PBE, from the optical spectrum run on CsCl-type Mg₀.₅Hg₀.₅, wavelength: 633, thickness: 10 finished: conduction-electron plasma energy = 9.85 eV
r2SCAN, from the optical spectrum run on BaHg₃Pb₃ (R3m, No. 160) finished: conduction-electron plasma energy = 2.88 eV
r2SCAN, from the optical spectrum run on SrRhSn2 (Cmcm) finished: conduction-electron plasma energy = 4.34 eV
r2SCAN+rVV10, from the optical spectrum run on Au4Sn5 (R3m) finished: conduction-electron plasma energy = 6.77 eV